Simulation summary

[MN15-L] SrNbOsGa (F-43m): orientationally averaged effective hole mass (harmonic average) = 0.412 m₀
[WC] tetragonal BeZnTe2 (I-42d): orientationally averaged effective hole mass (harmonic average) = 0.249 m₀
[WC] cubic LiTaOsSn (F-43m): orientationally averaged effective hole mass (harmonic average) = 0.498 m₀
[r2SCAN meta-GGA] Cu2MnSiSe2Te2 (Fmm2): orientationally averaged effective hole mass (harmonic average) = 0.277 m₀, highest spin moment of any atom = 4.423 Bohr magnetons